First-principles data

1. Sr2Ge (Fm-3m), (110) surface: DFT (r2SCAN) surface energy 0.59 J/m2
2. NbMnSi (11-21) (P-62m, no. 189): DFT-PBEsol surface energy 2.61 J/m2